r2SCAN gives GaAl2P2Sb [#119] a lattice constant a of 4.025 Å and a lattice constant c of 17.16 Å. LDA predicts that a neutral tantalum-on-tungsten antisite defect in TaWMoSi6 [#107] (36-atom host supercell) has a density of states within about 0.4 eV of the Fermi level of 0.221 states/eV per atom.